First-principles data

[PET-MAD (a learned potential)] Li migration along O-Si⁴⁺-P (P substituting for O) in a-SiO2 (model E, site 20, Si-O-Si angles 120° and 127°): E_final − E_initial for the jump = -0.101 eV, migration barrier = 0.292 eV